[PBEsol] rhombohedral BiZn₃Sr₃As₂H₃ (R3) (remark: doubtful): static dielectric constant ε_0 = 18.6